Simulation summary

| Compound | Symmetry | Method | Result |
|---|---|---|---|
| LaRuGaN | P4/nmm, tetragonal | DFT (PBEsol) | ΔE_f -0.70 eV per atom |
| CuGaTeS | I212121, orthorhombic | a fit to the RPA's screening (on r2SCAN's bands) | range-separation parameter of the model dielectric function 1.23 Å⁻¹ |
| Ag21Hg3Si7BO32 | R3, rhombohedral | DFT (r2SCAN) | computed VBM–CBM gap 0.00 eV |
| LiAlP2Se6 | P-31c, trigonal | DFT (r2SCAN) | ρ 3.92 g/cm3; signed distance to the hull of all other phases (positive above) -40 meV per atom; atomization energy per atom 3.32 eV per atom |
| Y2ScN3 | P-3m1, trigonal | DFT (r2SCAN) | net magnetization 0.00 μB/atom |
| Zr3Nb2MnGe3 | Immm | DFT (r2SCAN) | B_0 136 GPa |
| Ti3CuAu2 | P21/m, monoclinic | DFT (r2SCAN) | atomic volume 16.0 Å³ per atom |
| BaCa2H5F | P4/nmm | DFT (r2SCAN) | atomic volume 14.6 Å³ per atom |